First-principles data

compound; case; theory; d_mean(Ag) inside a domain [Å]; average bond length of Ag at the domain wall [Å]
180° DW on (101̄0) in wurtzite-type AgI; IDB* (zigzag) inversion domain wall, biaxial strain -3% normal to the polar axis; r2SCAN+rVV10; 2.808; 2.877